DFT results

We ran DFT-r2SCAN on InBi [I4/m] and found that its computed band gap is 0.00 eV. When BaMg2PtAg [Fmm2] is calculated with DFT-r2SCAN, the volume is 24.6 Å³/atom. We ran optB88-vdW on a neutral V_Te center (next to 3 Zr) in Zr3TaTe8 [R-3m] (24-atom cell) and found that its density of states within about 0.4 eV of the Fermi level is 0.573 states/eV per atom. We ran HSE06+D3 on In5GaTeSe5 [Cm] and found that its lattice constant a is 20.76 Å, its lattice constant b is 4.029 Å, its lattice constant c is 9.874 Å, its density is 5.301 g/cm³, its mean distance to the nearest neighbour is 2.611 Å and its β of the conventional cell is 117.8 °.